orthorhombic Sc<sub>2</sub>Se (scandium selenide) (#62) | DFT (r2SCAN) | minimum scandium–selenium bond distance d<sub>min</sub> 2.70 Å
tetragonal CuAuSb (copper gold antimonide) (#129) | DFT (r2SCAN) | Cu 3d electron count per atom (filled states) 9.8 | barycentre of the filled part of the Cu 3d band referenced to the Fermi energy -3.16 eV | Au 5d electron count per atom (filled states) 9.7 | barycentre of the filled part of the Au 5d band referenced to the Fermi energy -4.96 eV | Sb 5s electron count per atom (filled states) 1.8 | barycentre of the filled part of the Sb 5s band referenced to the Fermi energy -9.52 eV
tetragonal Ca<sub>2</sub>Cu<sub>3</sub>AuGe<sub>4</sub> (calcium copper gold germanide) (#115) | DFT (r2SCAN) | Cu 3d electron count per atom (filled states) 9.7 | barycentre of the filled part of the Cu 3d band referenced to the Fermi energy -3.43 eV | Au 5d electron count per atom (filled states) 9.6 | barycentre of the filled part of the Au 5d band referenced to the Fermi energy -5.31 eV | Ge 4s electron count per atom (filled states) 1.6 | barycentre of the filled part of the Ge 4s band referenced to the Fermi energy -8.62 eV
rhombohedral CaIn(BO<sub>3</sub>)<sub>2</sub> (#148) | DFT (r2SCAN) | formation energy per atom -2.4 eV per atom